Calculated properties

crystal & case & method & remark & isotropic ⁶⁹Ga hyperfine coupling a [MHz] & axial ⁶⁹Ga hyperfine coupling b (A∥ = a + 2b) [MHz] \\
\hline
GaN (gallium mononitride) & Co-on-Ga substitution (CoGa), charge +1, spin 5/2, about C3v symmetry, nucleus: Ga with 4 N at 1.93 to 1.98 Å, 3.2 Å from the atom with the most spin, mean of 6 alike & DD-PBE0 on HSE06 geometries & the isotropic part lacks core polarization & -2.55 & 1.60 \\